crystal  space group  case  method  remark  result
4H-SiC  -  Sn replacing C (SnC), polytype 4H, site C_h, q = +2, N$_{def}$ = 1E20 cm^-3, carrier scattering excluded  r²SCAN + T-matrix and Boltzmann transport  this method missed its lab check on dopants that give free carriers; the defect's scattering is probably a little low; rough, as its electronic state depends on the k-points  mode-averaged phonon-defect scattering rate at 2 THz with only the interatomic force constants (IFCs) perturbed 2.3 ns⁻¹; mode-averaged phonon-defect scattering rate at 3 THz with only the interatomic force constants (IFCs) perturbed 15 ns⁻¹; mode-averaged phonon-defect scattering rate at 4 THz with only the interatomic force constants (IFCs) perturbed 70 ns⁻¹; mode-averaged phonon-defect scattering rate at 6 THz with only the interatomic force constants (IFCs) perturbed 310 ns⁻¹; mode-averaged phonon-defect scattering rate at 8 THz with only the interatomic force constants (IFCs) perturbed 230 ns⁻¹; mode-averaged phonon-defect scattering rate at 12 THz with only the interatomic force constants (IFCs) perturbed 140 ns⁻¹
AlN  -  interstitial Mg (Mg$_\text{i}$), charge +2, defect conc. 1E20 cm-3, w/o free-carrier scattering  HSE06 (partly with r²SCAN force constants) + T-matrix and Boltzmann transport  the same calculation in r2SCAN missed its lab check on dopants that give free carriers; the defect's scattering is probably a little low  mode-averaged phonon-defect scattering rate at 2 THz with only the interatomic force constants (IFCs) perturbed 0.20 ns⁻¹; mode-averaged phonon-defect scattering rate at 3 THz with only the interatomic force constants (IFCs) perturbed 1.2 ns⁻¹; mode-averaged phonon-defect scattering rate at 4 THz with only the interatomic force constants (IFCs) perturbed 4.1 ns⁻¹; mode-averaged phonon-defect scattering rate at 6 THz with only the interatomic force constants (IFCs) perturbed 110 ns⁻¹; mode-averaged phonon-defect scattering rate at 8 THz with only the interatomic force constants (IFCs) perturbed 130 ns⁻¹; mode-averaged phonon-defect scattering rate at 12 THz with only the interatomic force constants (IFCs) perturbed 190 ns⁻¹
C  Fd-3m  O on C's site, charge +1, 1 unpaired electron, no free-carrier scattering, 1e20 defects/cm³  HSE06 (partly with r²SCAN force constants) + T-matrix and Boltzmann transport  the same calculation in r2SCAN missed its lab check on dopants that give free carriers; leaves out scattering by the defect's spin or reorientation; from a small supercell, whose images affect the defect strongly  mode-averaged phonon-defect scattering rate at 4 THz with only the interatomic force constants (IFCs) perturbed 0.16 ns⁻¹; mode-averaged phonon-defect scattering rate at 6 THz with only the interatomic force constants (IFCs) perturbed 0.92 ns⁻¹; mode-averaged phonon-defect scattering rate at 8 THz with only the interatomic force constants (IFCs) perturbed 3.4 ns⁻¹; mode-averaged phonon-defect scattering rate at 12 THz with only the interatomic force constants (IFCs) perturbed 29 ns⁻¹; mode-averaged phonon-defect scattering rate at 16 THz with only the interatomic force constants (IFCs) perturbed 96 ns⁻¹; mode-averaged phonon-defect scattering rate at 24 THz with only the interatomic force constants (IFCs) perturbed 110 ns⁻¹